[HSE06 hybrid DFT] bixbyite indium oxide, interstitial oxygen (O_i), charge -1, spin 1/2, about C1 symmetry, nucleus: In with 7 O at 2.14 to 2.38 Å, 2.38 Å from the atom with the most spin (remark: this charge is never the stable one; the isotropic part lacks core polarization): smallest-magnitude principal component of the indium-115 hyperfine interaction = -148 MHz, A(¹¹⁵In) principal value (second largest in magnitude) = -161 MHz, principal ¹¹⁵In hyperfine coupling constant of largest magnitude = -162 MHz
[HSE06 hybrid DFT] InGaZnO4 in P2/m, Sn on In's site next to a vacancy of In, Ga and Zn ordered in rows, charge -1, spin 1/2, on the In site with 6 O at a mean 2.19 Å and the In site with 6 O at a mean 2.19 Å, about C1 symmetry, nucleus: In with 6 O at 2.09 to 2.26 Å, 2.23 Å from the atom with the most spin (remark: the isotropic part lacks core polarization): smallest-magnitude principal component of the indium-115 hyperfine interaction = -75.9 MHz, A(¹¹⁵In) principal value (second largest in magnitude) = -77.0 MHz, principal ¹¹⁵In hyperfine coupling constant of largest magnitude = -82.9 MHz
[HSE06 hybrid DFT] indium phosphide, indium–phosphorus divacancy (v_In–v_P), charge +1, spin 1/2, about Cs symmetry, nucleus: In with 4 P at 2.53 to 2.58 Å, 2.55 Å from the atom with the most spin, mean of 2 alike (remark: the isotropic part lacks core polarization): smallest-magnitude principal component of the indium-115 hyperfine interaction = -103 MHz, A(¹¹⁵In) principal value (second largest in magnitude) = -113 MHz, principal ¹¹⁵In hyperfine coupling constant of largest magnitude = -118 MHz
[HSE06 hybrid DFT] silicon, indium-vacancy complex (In_Si–v_Si), charge 0, spin 1/2, about C2h symmetry, nucleus: In with 6 Si at 2.85 to 2.87 Å, part of the defect, 2.85 Å from the atom with the most spin (remark: sensitive to the k-mesh; the isotropic part lacks core polarization): smallest-magnitude principal component of the indium-115 hyperfine interaction = -371 MHz, A(¹¹⁵In) principal value (second largest in magnitude) = -379 MHz, principal ¹¹⁵In hyperfine coupling constant of largest magnitude = -388 MHz